r2SCAN+rVV10 predicts that the ligand transfer F* + HBr → Br* + HF, which hands Br to a top La atom (originally bonded to 9 F) on LaF$_{3}$(0001) slab (surface unit cell of 1.33 nm²) has a Bader charge of the reacting La atom at the transition state of 2.40 e, a Bader charge of the reacting F atom at the transition state of -0.77 e, a Bader charge of the reacting H atom at the transition state of 0.61 e and a Bader charge of the reacting Br atom at the transition state of -0.64 e.

PBEsol ΔSCF on HSE06 geometries gives a Ga atom (bonded to 3 N at 1.98 to 2.02 Å; 3.0 Å from the defect's centre; 0.6 Å into the GaN from the interface at the Ga face (0001) of GaN) at an O vacancy with added F (charge 0; spin moment 1 μB; 1.0 Å into the amorphous SiO2 from the interface at the Ga face (0001) of GaN) in a stack of GaN capped with SiO$_{2}$ on its polar surfaces (remark: atoms' shifts narrowly missed their lab check; one small model of the interface; the mean of any spin-split line) a core-level Ga 2p binding-energy shift (relative to the mean line inside the GaN without the defect) of -0.22 eV.

ωB97M-V/SMD//B3LYP-D4 gives the second transition state in the aqueous oxidation of the Ge-Ge bond of Ge(OH)3-GeH3 (a cluster model of germanium) by H2O2 with F⁻ (3 further explicit waters, etchant at 1 mol/L, its parts already together, multistep oxidation; at this point: Ge-O forms, Ge-Ge breaks, O-O breaks and 2 H transfers) (remark: probably too high, as this functional overestimates saddles with a long O-O bond) a Ge-Ge Wiberg bond order (bond to the leaving group) of 0.60, an intrinsic atomic orbital charge on the central Ge of 1.46 e and an intrinsic atomic orbital charge on the leaving Ge of 0.22 e.

PBEsol ΔSCF on r2SCAN geometries predicts that a Ru atom (bonded to 1 O at 1.93 Å and 9 Ru at 2.55 to 2.77 Å; bonded to the added O; 4.1 Å into the electrode from the electrode's other outer plane) at interstitial O (3.5 Å into the electrode from the electrode's outer plane) in a stack of Ru(0001)–amorphous SiO$_{2}$–Ru(0001) junction with O added at an areal density of 1.1 nm⁻² (remark: atoms' shifts narrowly missed their lab check; one small model of the interface) has a difference of the Ru 3d binding energy from that of gaseous RuO4 (the solid's counted from the Fermi level, and the gas's from the vacuum level) of -14.38 eV, a core-level Ru 3d binding-energy shift (relative to the mean line inside the electrode without the defect) of 0.21 eV, an initial-state part of the Ru 3d shift (relative to the mean line inside the electrode without the defect) of 0.23 eV and a final-state (screening) part of the Ru 3d shift (relative to the mean line inside the electrode without the defect) of -0.02 eV.

rev-vdW-DF2 predicts that an ordered monolayer of the alcohol C12H26O (R-OH → RO* + ½ H2, R = dodecyl) on bare Au(111) (3.92 molecules per nm², 2 per cell) (remark: not checked against measurements; without the herringbone reconstruction) has a reaction energy per molecule (from the uncoated surface and the gas, negative if favourable) of -0.09 eV, a reaction energy per area (from the uncoated surface and the gas, negative if favourable) of -0.3 eV/nm² and a work function of the uncoated surface of 5.49 eV.

hybrid DFT (HSE06) predicts that the Mn interstitial in diamond-cubic germanium (at the measured lattice, charge +1, spin 2, about C3v symmetry, nucleus: Ge with 4 Ge at 2.45 Å, 4.91 Å from the atom with the most spin) has a net spin on the atom (in its Voronoi cell) of 0.004 electrons, a net s spin on the atom (in its PAW sphere) of -0.004 electrons, a net p spin on the atom (in its PAW sphere) of 0.002 electrons and a net d spin on the atom (in its PAW sphere) of 0.001 electrons.

hybrid DFT (HSE06) gives vanadium replacing Si in β-silicon nitride in P6$_{3}$/m (charge -1, spin 1, about Cs symmetry, nucleus: N with 2 Si at 1.68 Å and 1 V at 1.88 Å, 1.88 Å from the atom with the most spin) a principal ¹⁴N hyperfine value (smallest in size) of -3.70 MHz, a principal ¹⁴N hyperfine value (middle in size) of -4.29 MHz, a principal ¹⁴N hyperfine value (largest in size) of -4.59 MHz and a core-polarization part of the isotropic ¹⁴N hyperfine coupling of 0.40 MHz.

RPBE gives interstitial H at the (10-12) twin boundary in WC-type TaN (one solute atom per 0.69 nm²) (remark: not checked against measurements) a segregation energy from an interstitial site in bulk TaN (negative if bound) (most stable site) of -1.22 eV.

rev-vdW-DF2//r2SCAN+rVV10 gives CO$_{2}$ adsorbed on monolayer WS$_{2}$ (freestanding) (adsorbed as the whole molecule, 0.72 per square nanometre) (remark: not checked against measurements) an adsorption energy (negative if bound) of -0.15 eV.

hybrid DFT (HSE06) gives the C–O complex (C$_{N}$–O$_{N}$) in sinoite (disilicon dinitride oxide) (charge +1, spin 1/2, about C1 symmetry, nucleus: O with 2 Si at 1.61 to 1.63 Å, 2.76 Å from the atom with the most spin) an isotropic ¹⁷O hyperfine coupling a of -17.9 MHz, an axial ¹⁷O hyperfine coupling b (A∥ = a + 2b) of -3.27 MHz, a quadrupole coupling eQVzz/h of ¹⁷O of -5.18 MHz, a field-gradient asymmetry η of 0.13, a net spin on the atom (in its Voronoi cell) of 0.021 electrons and a net s spin on the atom (in its PAW sphere) of 0.002 electrons.

HSE06 on r2SCAN geometries predicts that an O atom (bonded to 4 Ga at 1.96 to 2.06 Å) in Ga$_{2}$O$_{3}$ with an amorphous structure (defect-free, melt-quenched sample 6) (remark: such values missed their lab check; a learned potential made the glass) has a quadrupole coupling C_Q of ¹⁷O of -1.90 MHz.

DFT (PBEsol) predicts that the band of the O-H stretch of hydrogen-bonded OH bonded to two Al and Ru (the lower in wavenumber of 2 such; one mode per cell) at the reacting site after the step O-H* + RuCp2 → O-Ru(C5H5)* + CpH on OH-terminated α-Al$_{2}$O$_{3}$(0001) with 15.3 bridging OH nm⁻² (1.4 nm² supercell) (remark: not checked against measurements; the product may have lower forms; rough, from few k-points) has an infrared intensity (per cell, summed over both in-plane directions) of 960 km/mol.

hybrid DFT (HSE06) predicts that the O interstitial in ordered Mg$_{0.125}$Zn$_{0.875}$Se in F-43m (ordered alloy) has a distance from the O atom to its nearest neighbour, Se (charge 0) of 1.82 Å and a distance from the O atom to its nearest neighbour, Mg (charge -2) of 1.96 Å.

PBEsol on r2SCAN+rVV10 geometries gives a rock-salt BaO supercell with 1 of its 16 Ba atoms replaced by Mg (R3m phase, no external stress, a ≤ b ≤ c in pseudocubic notation) (remark: this method missed its lab check) an optical permittivity along a of 4.25, an optical permittivity along b of 4.25 and an optical permittivity along c of 4.25.

r2SCAN on r2SCAN+rVV10 geometries gives a Mo atom (in C10H26MoN3O; bonded to 3 N and O, and to O of the surface) of the adsorbed product of the step O-Mo(NtBu)2(NMe2)* + H2O → O-Mo(NtBu)(NHtBu)(NMe2)(OH)* (earlier: Mo(NtBu)2(NMe2)2 binds at O-H and loses NMe2 as HNMe2) on (101) face of alpha-cristobalite SiO$_{2}$ carrying 4.9 hydroxyls per square nanometre as single silanols (adsorbed at an areal density of 0.61/nm²) (remark: the product may have lower forms) a Bader charge of Mo (ground state) of 2.40 e, a Bader charge of Mo (with the core hole, counting its charge) of 2.06 e and an adsorbate's gain of Bader electrons with the core hole (which overstates the charge transfer) of 0.21.

r2SCAN+rVV10 predicts that surface-fluorinated rutile GeO$_{2}$(110) with F in terminal (5.6 nm⁻²) and bridging (5.6 nm⁻²) sites, plus 2 F in place of each of 1.9 O atoms per nm² (surface unit cell of 1.07 nm²) (remark: a rebuilt layer, which a real surface needn't reach; from a provisional projection; sensitive to the slab's thickness) has a mean ICOHP of the intact back bonds to O before the modification (lifted surface Ge bonded to 1 F of the added atoms) of -6.38 eV and a mean ICOHP of the intact back bonds to O after the modification (lifted surface Ge bonded to 1 F of the added atoms) of -8.59 eV.